[rev-vdW-DF2] PbCdSe₂ (P3m1, trigonal): unit cell dimension a = 4.179 Å, c = 15.07 Å